First-principles data

Calculations on H interstitial in amorphous InGaZnO₄ (cooling rate 3 K/ps) (sample #7, 168 atoms) with r2SCAN (remark: a learned potential made the glass; not checked against measurements) yield a mean ΔE over all O sites (reference: most stable form found), charge +1 of 0.65 eV and a σ(E) across all O sites at charge +1 of 0.35 eV.